DFT results

Within PBEsol ΔSCF on r2SCAN+rVV10 geometries, a C atom (in C2H6In; bonded to 3 H and In; one of 2 alike) of the adsorbed product of the step O-H* + InMe3 → O-InMe2* + CH4 on hydroxyl-terminated monoclinic HfO₂ (1̄11) (terminal OH: 2.3 nm⁻², bridging OH: 2.3 nm⁻², H₂O: 2.3 nm⁻²) (coverage 0.76 per nm²) (remark: its lab check passed, but had no case like this; the product may have lower forms) is found to have an EB(C 1s) (adsorbate-free surface E_vac = 0, calibrated to one experimental line) of 288.83 eV.
A C atom (bonded to 3 H and Hf, and to Si of the surface) of intact adsorbed HfCp2Me2 on SiO₂ (amorphous, dried, strained and exposed Si, free OH: 1.4/nm²) (coverage 0.69 per nm²) was studied in r2SCAN ΔSCF on r2SCAN+rVV10 geometries (remark: its lab check passed, but had no case like this; one small patch, and a learned potential made the glass; the surface is metastable, as it has a lower form; partly dissociated, with a bond stretched by over 18%; at best metastable, as a reacted form is lower), where its EB(C 1s) (adsorbate-free surface E_vac = 0, calibrated to one experimental line) equals 291.02 eV.